First-principles data

According to r²SCAN, an O atom (bonded to 1 In, 1 Ga and 1 Zn; to 2 In, 1 Ga and 1 Zn without the defect; 1.72 Å from the defect) at an O vacancy (charge +2; the missing O was bonded to 2 Ga and 1 Zn; nearest metals Ga at 1.8 Å, Zn at 2.0 Å, Ga at 2.1 Å, Ga at 3.3 Å and Ga at 3.7 Å) in InGaZnO4 (amorphous, low density, 5.53 g/cm³) (remark: not checked against measurements; a learned potential made the glass; without the cell's charged background, about 0.2 eV higher per unit of positive charge; with the core hole its sign may differ) has an initial-state O 1s binding energy relative to the average for oxygen in the defect-free film of 0.10 eV and an initial-state contribution to the O 1s binding energy shift, referenced to the same atom with no defect present of 0.50 eV.